Calculated properties

At the r²SCAN level, the neutral iron vacancy in LiTl2FeF6 [Fm-3m] (40-atom cell) shows an average outward breathing displacement of the defect's nearest neighbours of 0.308 Å and a largest displacement magnitude among host-lattice atoms of 1.029 Å.
According to r²SCAN, Ga2InB3AsSb5 [Pmm2] has an average volume per atom of 23 Å3/atom.
According to r2SCAN+D3(BJ), Cs2PdS2 [Cmc2_1] has an effective mass of electrons of 1.05 m_0.
At the r²SCAN level, Pb2CN2Cl2 [C2/m] shows a unit-cell parameter a of 9.717 Å, a unit-cell parameter b of 4.148 Å, a c-axis lattice parameter of 7.531 Å, a crystallographic density D_x of 5.804 g cm⁻³, a mean nearest-neighbor separation of 2.094 Å and an angle between the a and c axes of the conventional cell of 97.98 °.
At the PET-MAD-S 1.6 (machine-learned potential) level, Hf2Pd2Au [Cmcm] (remark: doubtful) shows an average volume per atom of 18 Å3/atom.
At the r²SCAN level, neutral nitrogen in an interstitial position in TaNi7 [P-6m2] (24-atom cell) shows a largest displacement magnitude among host-lattice atoms of 0.155 Å.
According to HISS, the (100) surface of CuClI [P-1] (12.1 Å film) has a calculated energy band gap of 0.0 eV.
At the PET-MAD-S 1.6 (machine-learned potential) level, a (110)-oriented surface of Au2Ag8Zn [C2/m] (7.8 Å film) shows an E_surf of 1.1 J m-2.
According to HSE06, Ni6In2SnSb [Pmm2] has a density of states within about 0.4 eV of the Fermi energy of 0.390 states/eV per atom.
According to PBEsol, a (110)-oriented surface of Ir3ZnGa2 [P4/mmm] (6.4 Å film) has a vacuum work function of 5.1 eV.
At the MACE-MPA-0+D3(BJ) (machine-learned potential) level, Sn2SiGeO6 [C2/m] shows a formation energy from the elements of -1.8 eV/atom.
At the r²SCAN level, a mercury substitutional on aluminum (site 4 of 4) in GaAl7As8 [Amm2] (1 in 21) (remark: doubtful) shows a substitution energy E_sub of 2.3 eV.
At the PBEsol+D3(BJ) level, InSbSe [Cm] shows a direction-averaged hole mass m_h (harmonic mean) of 0.625 m_0.
At the r²SCAN level, N substituting for O (1-fold site) in SrCaS2O8 [P-3m1] (1 in 24) shows a net magnetic moment of the simulation cell (spin only) of 1 Bohr magnetons and a largest atomic spin magnetic moment of 0.508 Bohr magnetons.
At the PBEsol level, the (11-20) surface of InAl3As3Sb [P3m1] (8.3 Å film) shows a valence band maximum below the vacuum level of 5.2 eV.
According to rev-vdW-DF2, the (010) surface of Mg2HgSe3 [Cc] (19.1 Å film) (remark: doubtful: it includes the strain energy of another functional's geometry) has an E_surf of 0.4 J m-2.
At the r²SCAN level, the (010) surface of Y3RhNi [P21/m] (5.9 Å film) shows a vacuum work function of 2.7 eV.
At the r²SCAN level, a (11-20)-oriented surface of BaPdAg2 [R-3m] (6.9 Å film) shows an E_surf of 0.8 J m-2.
At the GAM level, a (0001)-oriented surface of Sr3CoC3N3 [P6_3/m] (10.7 Å film) shows a valence band maximum below the vacuum level of 2.2 eV.
At the LDA level, a (010)-oriented surface of PdSeI2 [P-1] (19.0 Å film) shows a vacuum work function of 5.8 eV.
According to SG4, a tin substitutional on zirconium (site 4 of 4) in Zr5Te6 [P-3m1] (1 in 15) (remark: doubtful: it includes the strain energy of another functional's geometry) has a substitution energy E_sub of 2.4 eV.
According to HSE06, the (110) surface of Mg2ZnS2Se [Cmc21] (12.0 Å film) has an E_vac − E_CBM of 3.1 eV.
At the PBEsol level, Fe substituting for Co in CsCoCl3 [P63/mmc] (1 in 6) shows a unit-cell parameter a of 7.139 Å, a c-axis lattice parameter of 5.786 Å, a mean dopant–neighbour distance over the 6 closest atoms of 2.402 Å and a volume change per atom of 0.389 %.
According to vdW-DF-cx, a neutral O interstitial in BaCuO2 [P3121] (36-atom cell, from the pure elements) (remark: doubtful: it includes the strain energy of another functional's geometry) has an E_f of -1.7 eV.
At the HSE06 level, a zirconium substitutional on lanthanum (3-fold site) in La7Pt2Te2 [Imm2] (1 in 21) shows a density of states within about 0.4 eV of the Fermi energy of 0.778 states/eV per atom.
At the r2SCAN-L level, a neutral Ba vacancy (site 1 of 2) in Ba3ZrTa2O9 [P4/mmm] (30-atom cell, from the pure elements) (remark: doubtful: it includes the strain energy of another functional's geometry) shows an E_f of 2.1 eV.
According to SevenNet-l3i5 (machine-learned potential), Hf2MnB2 [P4/mbm] has an average volume per atom of 13 Å3/atom.
According to PBEsol, a (101)-oriented surface of BeCu2I4 [I-42m] (10.5 Å film) has an E_surf of 0.1 J m-2.
According to PBEsol, Hf3TiCr2Ir2 [I4mm] has a VRH Poisson's ratio of 0.322, a longitudinal sound velocity v_l (polycrystalline) of 4.503 km s⁻¹, a v_t (polycrystal) of 2.310 km s⁻¹ and a Debye temperature Θ_D from the average sound velocity of 306.8 K.
According to N12, a neutral zinc antisite on the aluminum site in BaZn2Al [R-3m] (32-atom cell) has a density of states within about 0.4 eV of the Fermi energy of 0.616 states/eV per atom.
According to optB88-vdW, a neutral strontium self-interstitial in Sr3Ru4Sn4 [I-42m] (33-atom cell) has a density of states within about 0.4 eV of the Fermi energy of 0.689 states/eV per atom.
According to PBEsol+DMFT, a (010)-oriented surface of Fe2GeO5 [Cmcm] (9.8 Å film) has a highest long-lived on-site d-electron moment in the paramagnetic (PM) phase of 4.721 Bohr magnetons and a highest instantaneous on-site magnetic moment of the d electrons of 4.747 Bohr magnetons.